Relaxed structures from a DFT study of these cases:
- atomic S on the stepped Ru(10-15) surface; 1.0 S atoms/nm²
- subsurface interstitial S under the stepped Ru(10-15) surface; 1.0 S atoms/nm²
- inward diffusion of S at the stepped Ru(10-15) surface; 1.0 S atoms/nm²
- outward diffusion of S at the stepped Ru(10-15) surface; 1.0 S atoms/nm²
- the transition state for diffusion of S into the stepped Ru(10-15) surface; 1.0 S atoms/nm²

They can include metastable forms, forms that only their symmetry keeps from distorting, and reference structures, such as a clean host or a free molecule. Many lattices were held, and may come from another functional. Learned potentials proposed many of the starting structures, and made any amorphous part.

A slab (78 Ru and 1 S atoms), relaxed in rev-vdW-DF2 with the first 21 atoms held:
79
Lattice="12.5576 0 0 -0.8766 8.0795 0 0 0 23.3" pbc="T T F"
Ru 1.042 0.113 5.5
Ru 0.75 2.806 5.5
Ru 0.458 5.499 5.5
Ru 6.737 2.093 5.634
Ru 6.444 4.787 5.634
Ru 6.152 7.48 5.634
Ru 11.262 1.222 6.303
Ru 10.97 3.915 6.303
Ru 10.678 6.608 6.303
Ru 4.691 0.509 6.437
Ru 4.399 3.202 6.437
Ru 4.107 5.895 6.437
Ru 8.925 2.331 7.106
Ru 8.632 5.024 7.106
Ru 8.34 7.717 7.106
Ru 2.354 1.618 7.24
Ru 2.061 4.311 7.24
Ru 1.769 7.004 7.24
Ru 6.879 0.746 7.909
Ru 6.587 3.439 7.909
Ru 6.295 6.133 7.909
Ru 0.291 0.03 7.952
Ru -0.001 2.723 7.952
Ru -0.291 5.416 7.951
Ru 4.536 1.852 8.663
Ru 4.243 4.547 8.656
Ru 3.951 7.242 8.662
Ru 10.528 1.143 8.787
Ru 10.24 3.836 8.795
Ru 9.947 6.531 8.796
Ru 2.494 0.27 9.494
Ru 2.201 2.962 9.494
Ru 1.91 5.657 9.494
Ru 8.192 2.252 9.617
Ru 7.898 4.945 9.613
Ru 7.607 7.638 9.617
Ru 0.143 1.376 10.261
Ru -0.147 4.069 10.263
Ru -0.44 6.763 10.262
Ru 6.144 0.665 10.429
Ru 5.845 3.359 10.423
Ru 5.552 6.051 10.421
Ru 10.375 2.492 11.083
Ru 10.079 5.181 11.083
Ru 9.791 7.872 11.083
Ru 3.797 1.771 11.228
Ru 3.501 4.464 11.225
Ru 3.213 7.159 11.226
Ru 8.327 0.903 11.895
Ru 8.041 3.605 11.9
Ru 7.748 6.28 11.901
Ru 1.756 0.186 12.022
Ru 1.463 2.88 12.022
Ru 1.168 5.575 12.021
Ru 6.011 2.009 12.702
Ru 5.711 4.706 12.695
Ru 5.428 7.406 12.703
Ru 11.989 1.301 12.826
Ru 11.691 3.991 12.844
Ru 11.398 6.691 12.844
Ru 3.929 0.423 13.531
Ru 3.634 3.113 13.531
Ru 3.35 5.811 13.525
Ru 9.631 2.437 13.629
Ru 9.33 5.099 13.632
Ru 9.052 7.764 13.628
Ru 1.569 1.53 14.242
Ru 1.301 4.238 14.234
Ru 1.007 6.905 14.236
Ru 7.55 0.819 14.405
Ru 7.248 3.53 14.362
Ru 6.956 6.182 14.365
Ru 11.906 2.654 14.999
Ru 11.624 5.349 14.982
Ru 11.318 8.041 15
Ru 5.314 1.939 15.118
Ru 5.019 4.626 15.117
Ru 4.732 7.32 15.119
S 10.101 1.097 15.563

A slab (78 Ru and 1 S atoms), relaxed in rev-vdW-DF2 with the first 21 atoms held:
79
Lattice="12.5576 0 0 -0.8766 8.0795 0 0 0 23.3" pbc="T T F"
Ru 1.042 0.113 5.5
Ru 0.75 2.806 5.5
Ru 0.458 5.499 5.5
Ru 6.737 2.093 5.634
Ru 6.444 4.787 5.634
Ru 6.152 7.48 5.634
Ru 11.262 1.222 6.303
Ru 10.97 3.915 6.303
Ru 10.678 6.608 6.303
Ru 4.691 0.509 6.437
Ru 4.399 3.202 6.437
Ru 4.107 5.895 6.437
Ru 8.925 2.331 7.106
Ru 8.632 5.024 7.106
Ru 8.34 7.717 7.106
Ru 2.354 1.618 7.24
Ru 2.061 4.311 7.24
Ru 1.769 7.004 7.24
Ru 6.879 0.746 7.909
Ru 6.587 3.439 7.909
Ru 6.295 6.133 7.909
Ru -0.003 2.717 7.949
Ru 0.291 0.028 7.953
Ru -0.295 5.415 7.953
Ru 4.534 1.854 8.663
Ru 4.238 4.548 8.657
Ru 3.947 7.243 8.657
Ru 10.521 1.14 8.797
Ru 10.229 3.836 8.793
Ru 9.946 6.529 8.804
Ru 2.49 0.27 9.494
Ru 2.199 2.961 9.49
Ru 1.905 5.656 9.491
Ru 8.196 2.254 9.626
Ru 7.902 4.942 9.605
Ru 7.609 7.634 9.61
Ru -0.146 4.063 10.249
Ru 0.149 1.369 10.262
Ru -0.436 6.762 10.259
Ru 6.129 0.665 10.418
Ru 5.833 3.356 10.417
Ru 5.547 6.051 10.41
Ru 10.381 2.498 11.131
Ru 10.077 5.18 11.101
Ru 9.781 7.867 11.092
Ru 3.801 1.773 11.222
Ru 3.503 4.468 11.218
Ru 3.215 7.16 11.216
Ru 8.311 0.883 11.893
Ru 7.997 3.619 11.858
Ru 7.751 6.282 11.892
Ru 1.772 0.18 12.021
Ru 1.471 2.878 12.024
Ru 1.168 5.558 12.023
Ru 6.01 2.024 12.714
Ru 5.703 4.718 12.686
Ru 5.419 7.407 12.694
Ru 11.752 4.041 12.817
Ru 11.408 6.68 12.838
Ru 12.041 1.294 12.853
S 9.814 1.862 13.353
Ru 3.939 0.428 13.519
Ru 3.645 3.126 13.515
Ru 3.343 5.815 13.518
Ru 9.382 5.124 13.622
Ru 9.052 7.67 13.744
Ru 1.643 1.5 14.244
Ru 1.01 6.911 14.242
Ru 1.323 4.227 14.261
Ru 7.17 3.522 14.446
Ru 6.96 6.229 14.357
Ru 7.503 0.803 14.454
Ru 12.013 2.67 15.019
Ru 11.595 5.329 14.995
Ru 11.38 8.021 15.012
Ru 5.285 1.947 15.136
Ru 9.54 3.132 15.082
Ru 5.004 4.642 15.117
Ru 4.736 7.329 15.107

A slab (78 Ru and 1 S atoms), relaxed in rev-vdW-DF2 with the first 21 atoms held:
79
Lattice="12.5576 0 0 -0.8766 8.0795 0 0 0 23.3" pbc="T T F"
Ru 1.042 0.113 5.5
Ru 0.75 2.806 5.5
Ru 0.458 5.499 5.5
Ru 6.737 2.093 5.634
Ru 6.444 4.787 5.634
Ru 6.152 7.48 5.634
Ru 11.262 1.222 6.303
Ru 10.97 3.915 6.303
Ru 10.678 6.608 6.303
Ru 4.691 0.509 6.437
Ru 4.399 3.202 6.437
Ru 4.107 5.895 6.437
Ru 8.925 2.331 7.106
Ru 8.632 5.024 7.106
Ru 8.34 7.717 7.106
Ru 2.354 1.618 7.24
Ru 2.061 4.311 7.24
Ru 1.769 7.004 7.24
Ru 6.879 0.746 7.909
Ru 6.587 3.439 7.909
Ru 6.295 6.133 7.909
Ru 0.288 0.031 7.947
Ru -0.289 5.413 7.949
Ru -0.002 2.728 7.951
Ru 4.529 1.854 8.662
Ru 4.244 4.547 8.672
Ru 3.944 7.23 8.654
Ru 10.527 1.149 8.782
Ru 10.225 3.827 8.804
Ru 9.945 6.506 8.765
Ru 2.49 0.271 9.493
Ru 2.199 2.971 9.497
Ru 1.909 5.653 9.5
Ru 8.201 2.301 9.6
Ru 7.892 4.959 9.628
Ru 7.599 7.622 9.606
Ru 0.158 1.376 10.253
Ru -0.171 4.061 10.273
Ru -0.432 6.757 10.253
Ru 6.091 0.644 10.428
Ru 5.837 3.366 10.422
Ru 5.556 6.059 10.435
Ru 9.876 7.844 10.975
Ru 10.396 2.461 11.127
Ru 10.073 5.176 11.117
Ru 3.781 1.78 11.229
Ru 3.495 4.468 11.228
Ru 3.206 7.164 11.22
S 7.937 1.307 11.641
Ru 7.723 6.281 11.919
Ru 1.749 0.197 12.036
Ru 1.453 2.893 12.035
Ru 8.057 3.669 11.957
Ru 1.135 5.58 12.036
Ru 5.687 4.712 12.72
Ru 12.021 1.277 12.847
Ru 5.99 2.015 12.761
Ru 5.386 7.364 12.761
Ru 11.672 4.002 12.86
Ru 11.412 6.687 12.852
Ru 9.539 0.455 12.984
Ru 3.923 0.433 13.53
Ru 3.615 3.135 13.538
Ru 3.338 5.822 13.515
Ru 9.371 5.172 13.674
Ru 1.613 1.56 14.244
Ru 9.588 2.668 14.158
Ru 1.278 4.24 14.253
Ru 1.01 6.919 14.263
Ru 7.217 3.495 14.455
Ru 6.888 6.21 14.465
Ru 7.447 0.808 14.595
Ru 11.869 2.664 15.016
Ru 11.61 5.372 15.02
Ru 9.108 7.301 14.967
Ru 11.393 8.064 15.047
Ru 4.987 4.65 15.149
Ru 5.264 1.981 15.16
Ru 4.662 7.319 15.175

A slab (78 Ru and 1 S atoms), relaxed in rev-vdW-DF2 with the first 21 atoms held:
79
Lattice="12.5576 0 0 -0.8766 8.0795 0 0 0 23.3" pbc="T T F"
Ru 1.042 0.113 5.5
Ru 0.75 2.806 5.5
Ru 0.458 5.499 5.5
Ru 6.737 2.093 5.634
Ru 6.444 4.787 5.634
Ru 6.152 7.48 5.634
Ru 11.262 1.222 6.303
Ru 10.97 3.915 6.303
Ru 10.678 6.608 6.303
Ru 4.691 0.509 6.437
Ru 4.399 3.202 6.437
Ru 4.107 5.895 6.437
Ru 8.925 2.331 7.106
Ru 8.632 5.024 7.106
Ru 8.34 7.717 7.106
Ru 2.354 1.618 7.24
Ru 2.061 4.311 7.24
Ru 1.769 7.004 7.24
Ru 6.879 0.746 7.909
Ru 6.587 3.439 7.909
Ru 6.295 6.133 7.909
Ru 0.292 0.024 7.949
Ru 0.001 2.722 7.937
Ru -0.288 5.424 7.946
Ru 4.537 1.852 8.662
Ru 4.241 4.544 8.66
Ru 3.946 7.241 8.662
Ru 10.497 1.126 8.784
Ru 10.22 3.844 8.788
Ru 9.94 6.529 8.792
Ru 2.495 0.266 9.496
Ru 2.203 2.964 9.496
Ru 1.927 5.664 9.492
Ru 8.198 2.245 9.618
Ru 7.884 4.932 9.623
Ru 7.598 7.644 9.629
Ru 0.165 1.364 10.242
Ru -0.097 4.098 10.232
Ru -0.443 6.763 10.261
Ru 6.134 0.664 10.439
Ru 5.828 3.35 10.422
Ru 5.538 6.046 10.421
S 10.757 2.606 10.867
Ru 10.029 5.23 11.09
Ru 9.766 7.796 11.105
Ru 3.786 1.765 11.234
Ru 3.501 4.458 11.236
Ru 3.211 7.158 11.24
Ru 8.318 0.891 11.93
Ru 8.004 3.594 11.921
Ru 7.728 6.281 11.912
Ru 1.74 0.179 12.029
Ru 1.455 2.87 12.036
Ru 1.175 5.577 12.023
Ru 5.992 2.009 12.705
Ru 5.713 4.69 12.71
Ru 5.428 7.404 12.7
Ru 11.947 1.299 12.842
Ru 11.642 3.979 12.821
Ru 11.391 6.667 12.826
Ru 3.909 0.42 13.541
Ru 3.614 3.103 13.547
Ru 3.34 5.798 13.53
Ru 9.325 5.082 13.635
Ru 9.598 2.453 13.735
Ru 9.049 7.717 13.668
Ru 1.548 1.514 14.235
Ru 1.271 4.235 14.231
Ru 0.988 6.895 14.241
Ru 7.541 0.804 14.447
Ru 7.241 3.509 14.391
Ru 6.944 6.186 14.392
Ru 11.816 2.619 14.996
Ru 11.621 5.328 14.98
Ru 11.222 8.049 14.997
Ru 5.299 1.921 15.13
Ru 4.997 4.621 15.128
Ru 4.713 7.309 15.123
Ru 9.886 1.057 15.711

A slab (78 Ru and 1 S atoms), relaxed in rev-vdW-DF2 with the first 21 atoms held:
79
Lattice="12.5576 0 0 -0.8766 8.0795 0 0 0 23.3" pbc="T T F"
Ru 1.042 0.113 5.5
Ru 0.75 2.806 5.5
Ru 0.458 5.499 5.5
Ru 6.737 2.093 5.634
Ru 6.444 4.787 5.634
Ru 6.152 7.48 5.634
Ru 11.262 1.222 6.303
Ru 10.97 3.915 6.303
Ru 10.678 6.608 6.303
Ru 4.691 0.509 6.437
Ru 4.399 3.202 6.437
Ru 4.107 5.895 6.437
Ru 8.925 2.331 7.106
Ru 8.632 5.024 7.106
Ru 8.34 7.717 7.106
Ru 2.354 1.618 7.24
Ru 2.061 4.311 7.24
Ru 1.769 7.004 7.24
Ru 6.879 0.746 7.909
Ru 6.587 3.439 7.909
Ru 6.295 6.133 7.909
Ru 0.273 0.029 7.95
Ru -0.019 2.725 7.949
Ru -0.287 5.416 7.952
Ru 4.661 1.868 8.55
Ru 4.249 4.555 8.692
Ru 3.959 7.235 8.694
Ru 10.516 1.141 8.799
Ru 10.226 3.839 8.803
Ru 9.931 6.527 8.802
Ru 2.442 0.188 9.48
Ru 2.134 3.032 9.481
Ru 1.925 5.658 9.521
Ru 8.177 2.251 9.64
Ru 7.872 4.927 9.638
Ru 7.577 7.65 9.637
Ru 0.123 1.377 10.248
Ru -0.166 4.08 10.249
Ru -0.46 6.749 10.25
Ru 6.17 0.649 10.503
S 3.677 1.759 10.455
Ru 5.872 3.384 10.503
Ru 5.549 6.052 10.509
Ru 10.369 2.485 11.092
Ru 10.07 5.187 11.094
Ru 9.783 7.872 11.081
Ru 3.492 4.504 11.312
Ru 3.208 7.123 11.307
Ru 8.362 0.907 11.944
Ru 8.067 3.599 11.942
Ru 7.751 6.293 11.929
Ru 1.668 0.168 12.023
Ru 1.376 2.889 12.025
Ru 1.187 5.578 12.067
Ru 3.694 1.755 12.579
Ru 12.002 1.303 12.844
Ru 11.702 3.992 12.825
Ru 11.408 6.697 12.827
Ru 6.166 2.029 12.856
Ru 5.702 4.678 12.856
Ru 5.403 7.427 12.859
Ru 3.395 5.817 13.618
Ru 9.097 7.788 13.643
Ru 9.673 2.417 13.671
Ru 9.369 5.114 13.652
Ru 3.99 0.121 14.308
Ru 1.633 1.541 14.283
Ru 3.636 3.427 14.294
Ru 1.256 4.246 14.299
Ru 0.966 6.894 14.298
Ru 7.131 6.223 14.393
Ru 7.704 0.842 14.457
Ru 7.41 3.525 14.455
Ru 11.906 2.653 14.989
Ru 11.566 5.345 14.991
Ru 11.316 8.05 14.989
Ru 5.532 1.963 15.365
Ru 5.359 4.688 15.421
Ru 5.076 7.345 15.423

A slab (78 Ru and 1 S atoms), relaxed in rev-vdW-DF2 with the first 21 atoms held:
79
Lattice="12.5576 0 0 -0.8766 8.0795 0 0 0 23.3" pbc="T T F"
Ru 1.042 0.113 5.5
Ru 0.75 2.806 5.5
Ru 0.458 5.499 5.5
Ru 6.737 2.093 5.634
Ru 6.444 4.787 5.634
Ru 6.152 7.48 5.634
Ru 11.262 1.222 6.303
Ru 10.97 3.915 6.303
Ru 10.678 6.608 6.303
Ru 4.691 0.509 6.437
Ru 4.399 3.202 6.437
Ru 4.107 5.895 6.437
Ru 8.925 2.331 7.106
Ru 8.632 5.024 7.106
Ru 8.34 7.717 7.106
Ru 2.354 1.618 7.24
Ru 2.061 4.311 7.24
Ru 1.769 7.004 7.24
Ru 6.879 0.746 7.909
Ru 6.587 3.439 7.909
Ru 6.295 6.133 7.909
Ru 0.291 0.031 7.953
Ru -0.003 2.725 7.952
Ru -0.296 5.421 7.95
Ru 4.532 1.854 8.656
Ru 4.241 4.547 8.662
Ru 3.948 7.236 8.659
Ru 10.531 1.144 8.805
Ru 10.228 3.836 8.794
Ru 9.936 6.529 8.796
Ru 2.488 0.269 9.491
Ru 2.196 2.964 9.492
Ru 1.907 5.656 9.492
Ru 8.192 2.254 9.607
Ru 7.905 4.94 9.623
Ru 7.609 7.646 9.609
Ru 0.147 1.379 10.258
Ru -0.149 4.077 10.25
Ru -0.438 6.771 10.263
Ru 6.133 0.664 10.408
Ru 5.833 3.357 10.417
Ru 5.541 6.05 10.42
Ru 10.371 2.488 11.101
Ru 10.088 5.172 11.131
Ru 9.779 7.879 11.092
Ru 3.794 1.771 11.214
Ru 3.511 4.464 11.22
Ru 3.212 7.16 11.217
Ru 8.331 0.911 11.895
Ru 8.004 3.567 11.859
Ru 7.72 6.309 11.886
Ru 1.766 0.201 12.019
Ru 1.455 2.899 12.025
Ru 1.179 5.581 12.025
Ru 5.992 1.997 12.686
Ru 5.722 4.696 12.711
Ru 5.421 7.386 12.695
Ru 11.989 1.31 12.837
Ru 11.76 3.961 12.821
Ru 11.45 6.7 12.854
S 9.388 5.677 13.352
Ru 3.927 0.417 13.522
Ru 3.644 3.107 13.511
Ru 3.356 5.804 13.518
Ru 9.674 2.397 13.618
Ru 9.026 7.92 13.752
Ru 1.591 1.54 14.239
Ru 1.049 6.96 14.242
Ru 1.324 4.233 14.263
Ru 7.544 0.791 14.357
Ru 7.172 3.476 14.445
Ru 6.923 6.203 14.453
Ru 11.881 2.664 14.996
Ru 11.722 5.354 15.022
Ru 11.374 8.069 15.011
Ru 5.298 1.917 15.117
Ru 9.405 4.377 15.079
Ru 4.993 4.612 15.131
Ru 4.738 7.313 15.109

A slab (78 Ru and 1 S atoms), relaxed in rev-vdW-DF2 with the first 21 atoms held:
79
Lattice="12.5576 0 0 -0.8766 8.0795 0 0 0 23.3" pbc="T T F"
Ru 1.042 0.113 5.5
Ru 0.75 2.806 5.5
Ru 0.458 5.499 5.5
Ru 6.737 2.093 5.634
Ru 6.444 4.787 5.634
Ru 6.152 7.48 5.634
Ru 11.262 1.222 6.303
Ru 10.97 3.915 6.303
Ru 10.678 6.608 6.303
Ru 4.691 0.509 6.437
Ru 4.399 3.202 6.437
Ru 4.107 5.895 6.437
Ru 8.925 2.331 7.106
Ru 8.632 5.024 7.106
Ru 8.34 7.717 7.106
Ru 2.354 1.618 7.24
Ru 2.061 4.311 7.24
Ru 1.769 7.004 7.24
Ru 6.879 0.746 7.909
Ru 6.587 3.439 7.909
Ru 6.295 6.133 7.909
Ru -0.287 5.418 7.944
Ru 0.293 0.028 7.958
Ru 0.003 2.726 7.954
Ru 4.533 1.854 8.652
Ru 4.239 4.551 8.667
Ru 3.949 7.237 8.666
Ru 10.532 1.143 8.799
Ru 10.238 3.834 8.795
Ru 9.947 6.527 8.795
Ru 2.493 0.269 9.482
Ru 2.205 2.962 9.491
Ru 1.927 5.657 9.51
Ru 8.189 2.253 9.616
Ru 7.901 4.944 9.61
Ru 7.609 7.636 9.608
Ru 0.155 1.378 10.254
Ru -0.144 4.077 10.261
Ru -0.426 6.755 10.255
Ru 6.14 0.671 10.422
Ru 5.851 3.356 10.426
Ru 5.552 6.051 10.429
Ru 10.372 2.49 11.09
Ru 10.074 5.171 11.081
Ru 9.786 7.874 11.086
Ru 3.81 1.774 11.218
Ru 3.495 4.478 11.237
Ru 3.206 7.145 11.235
Ru 8.336 0.892 11.9
Ru 8.031 3.609 11.911
Ru 7.761 6.285 11.89
Ru 1.76 0.181 12.011
Ru 1.455 2.89 12.014
Ru 1.188 5.579 12.002
Ru 6.006 2.015 12.711
Ru 5.701 4.72 12.693
Ru 5.416 7.397 12.68
Ru 11.976 1.296 12.808
Ru 11.684 3.993 12.81
Ru 11.388 6.683 12.791
Ru 3.916 0.466 13.514
Ru 3.646 3.063 13.522
Ru 9.631 2.399 13.639
Ru 9.045 7.792 13.638
Ru 9.325 5.1 13.671
Ru 1.556 1.498 14.225
Ru 1.277 4.182 14.302
Ru 7.006 6.232 14.335
Ru 0.991 6.952 14.254
Ru 7.613 0.856 14.357
Ru 7.288 3.527 14.375
Ru 11.521 5.351 14.944
Ru 11.876 2.642 14.954
Ru 11.322 8.022 14.955
Ru 5.016 4.653 15.095
Ru 4.689 7.311 15.055
Ru 5.383 1.878 15.15
Ru 2.74 6.005 15.578
S 3.016 3.701 15.856

A slab (78 Ru and 1 S atoms), relaxed in rev-vdW-DF2 with the first 21 atoms held:
79
Lattice="12.5576 0 0 -0.8766 8.0795 0 0 0 23.3" pbc="T T F"
Ru 1.042 0.113 5.5
Ru 0.75 2.806 5.5
Ru 0.458 5.499 5.5
Ru 6.737 2.093 5.634
Ru 6.444 4.787 5.634
Ru 6.152 7.48 5.634
Ru 11.262 1.222 6.303
Ru 10.97 3.915 6.303
Ru 10.678 6.608 6.303
Ru 4.691 0.509 6.437
Ru 4.399 3.202 6.437
Ru 4.107 5.895 6.437
Ru 8.925 2.331 7.106
Ru 8.632 5.024 7.106
Ru 8.34 7.717 7.106
Ru 2.354 1.618 7.24
Ru 2.061 4.311 7.24
Ru 1.769 7.004 7.24
Ru 6.879 0.746 7.909
Ru 6.587 3.439 7.909
Ru 6.295 6.133 7.909
Ru -0.297 5.416 7.943
Ru 0.291 0.031 7.952
Ru -0.002 2.723 7.953
Ru 4.535 1.855 8.667
Ru 4.245 4.547 8.654
Ru 3.952 7.242 8.658
Ru 10.533 1.143 8.793
Ru 10.24 3.836 8.791
Ru 9.946 6.531 8.791
Ru 2.485 0.282 9.483
Ru 2.193 2.951 9.482
Ru 1.902 5.657 9.495
Ru 8.192 2.252 9.612
Ru 7.898 4.946 9.614
Ru 7.607 7.639 9.614
Ru -0.143 4.068 10.249
Ru -0.436 6.769 10.249
Ru 0.153 1.379 10.259
Ru 6.156 0.672 10.435
Ru 5.864 3.359 10.435
Ru 5.566 6.055 10.416
Ru 10.376 2.49 11.088
Ru 10.077 5.185 11.071
Ru 9.791 7.874 11.089
Ru 3.508 4.423 11.218
Ru 3.207 7.207 11.22
Ru 3.794 1.775 11.259
Ru 8.36 0.913 11.895
Ru 8.067 3.601 11.893
Ru 7.764 6.293 11.911
Ru 1.753 0.18 12.038
Ru 1.458 2.898 12.04
Ru 1.108 5.572 12.004
Ru 6.022 2.02 12.736
Ru 5.756 4.687 12.733
Ru 5.456 7.435 12.733
Ru 11.978 1.3 12.818
Ru 11.675 3.999 12.808
Ru 11.387 6.687 12.809
S 3.732 5.855 12.967
Ru 3.915 0.514 13.592
Ru 3.64 3.04 13.593
Ru 9.339 5.104 13.64
Ru 9.045 7.8 13.645
Ru 9.625 2.403 13.653
Ru 1.57 1.535 14.25
Ru 1.2 4.127 14.301
Ru 0.899 7.006 14.297
Ru 7.653 0.835 14.371
Ru 7.363 3.526 14.372
Ru 7.009 6.214 14.4
Ru 11.84 2.644 14.972
Ru 11.512 5.343 14.972
Ru 2.945 5.762 14.973
Ru 11.264 8.039 14.975
Ru 5.389 1.949 15.178
Ru 5.17 4.551 15.239
Ru 4.853 7.44 15.238
